DFT results

We ran DFT-r2SCAN on RuO(OH) (#14) and found that its bulk modulus K is 202 GPa.

We ran DFT-r2SCAN on the (001) surface of Cs$_3$VO$_4$ (#59) and found that its ionisation energy is 4.60 eV.

When ReRuOsB6 (Amm2) is calculated with r2SCAN, with independent particles, the optical constant k of the film at 248 nm is 2.27 and the index of refraction of the film at 248 nm is 2.93.

When Bi$_{13}$O$_{20}$ (#197) is calculated with DFT-HSE06, the calculated band gap E$_g$ is 1.53 eV.

When β-SnSe is calculated with HSE06, on the structure from rev-vdW-DF2, of the electrons alone, at long wavelengths, the HSE06-calculated refractive-index anisotropy Δn is 1.323 and the n (HSE06) is 4.550. When SnSe (Pnma) is measured, the refractive index is 3.595 (long-wavelength limit, n infinity).

When the (212) surface of Cu2AuVSe4 (P-42c) is calculated with DFT-r2SCAN (remark: may be polar), the surface energy γ is 0.53 J m⁻².

We ran DFT-HSE06 on YAl$_2$N$_3$ (#36) and found that its calculated band gap E$_g$ is 3.38 eV.

We ran DFT-HSE06 on YNbO$_4$ (#141) and found that its calculated band gap E$_g$ is 5.77 eV. In the lab, YNbO4 (C2/c) shows an optical gap of 4.3 eV (luminescence excitation spectrum).

When B$_2$O$_3$ (#41) is calculated with DFT-HSE06, the calculated band gap E$_g$ is 10.47 eV. Experiment gives B2O3 (α, hexagonal, P3121) a band gap of 9.0 eV.

We ran HSE06+D3 on BeSiS$_3$ (#36) and found that its heat of formation is -0.80 eV/atom.

We ran DFT-r2SCAN on Ni$_2$Be (#62) and found that its ρ is 7.50 g/cc, its signed distance to the hull of all other phases (positive above) is 56 meV atom⁻¹, its energy of cohesion is 4.62 eV/atom and its DOS at the Fermi level is 0.75 per eV per atom.

When Sn$_3$TeSe$_2$ (#62) is calculated with DFT-HSE06, the calculated band gap E$_g$ is 0.84 eV.

When La$_2$GaGe$_2$ (#12) is calculated with DFT-r2SCAN, the average volume per atom is 25.3 Å³/atom.

We ran DFT-r2SCAN on LaSbSiO$_6$ (#14) and found that its lattice thermal conductivity along the a axis at room temperature from the Boltzmann transport equation with r2SCAN is 2.87 W/(m·K), its r2SCAN lattice thermal conductivity κ$_L$ in the b direction at room temperature from the phonon Boltzmann equation is 5.06 W/(m·K), its lattice contribution to the c-axis thermal conductivity at room temperature from Boltzmann transport theory at the r2SCAN level is 2.32 W/(m·K), its thermal-conductivity-weighted median phonon mean free path at room temperature from r2SCAN BTE calculations is 18.8 nm, its average LTC at room temperature excluding isotope scattering, from r2SCAN Boltzmann transport calculations is 3.49 W/(m·K) and its τ$_{4ph}$⁻¹/τ$_{tot}$⁻¹ for heat-carrying modes (r2SCAN-BTE, T = 300 K) is 4.9 %.

When the (010) surface of ZnSnN2 (Pmc21) is calculated with DD-RSH-CAM, as a correction to r2SCAN, the DD-RSH-CAM ionization potential is 6.24 eV and the electron affinity χ calculated with DD-RSH-CAM is 4.83 eV.

When KPd2Se3 (P-3m1) is calculated with r2SCAN+rVV10, the net magnetization is 0.00 μ_B/atom.